Simulation summary

compound	case	theory	remark	ICOHP(Br-Zr), mean for added Br bonded to 2 Zr [eV]	average covalent bond order ICOBI between Br and Zr for newly added Br bonded to 2 Zr
Br-covered ZrN(100) at a coverage of 14.3 Br atoms/nm², starting from the clean surface	0.84 nm² supercell	r²SCAN+rVV10	a rebuilt layer, which a real surface needn't reach; from a provisional projection; its electronic state is in doubt	-2.69	0.50